DFT results

Task: estimate the HSE06 result for a Si dangling bond (backed by three O) with added NH2 near the interface of SiO2 on Si0.75Ge0.25(110) strained to Si (z = 4.3 Å into amorphous SiO$_{2}$, with z = 0 at interface 2) (remark: one site in one model; the site was built around H, so may be tight; a lower structure may be missing; not checked against measurements).
Answer: passivation reaction energy (negative if exothermic) exchanging atoms with N$_{2}$ molecules and H$_{2}$ molecules at a Fermi level at mid-gap of Si$_{0.75}$Ge$_{0.25}$ -3.32 eV and ΔE$_{pass}$ for NH$_{3}$ → 1/2 H$_{2}$ passivation (exothermic < 0), E$_{F}$ at midgap of Si$_{0.75}$Ge$_{0.25}$ -2.21 eV

Q: What does HISS give for an O-vacancy defect with NH added, near the a-ZrO$_{2}$/a-Al$_{2}$O$_{3}$ heterointerface (z = 0.1 Å into amorphous Al$_{2}$O$_{3}$, with z = 0 at interface 1) (remark: one site in one model; includes a wider rearrangement of the stack; a lower structure may be missing; not checked against measurements)?
A: The reaction energy for passivation with N$_{2}$ and H$_{2}$ molecules as sources and sinks of atoms (negative if exothermic), E$_{F}$ at mid-gap of amorphous ZrO$_{2}$ is -0.14 eV and the reaction energy of defect + NH$_{3}$ → passivated defect + H$_{2}$ (negative if exothermic), Fermi level at mid-gap of amorphous ZrO$_{2}$ is 1.08 eV.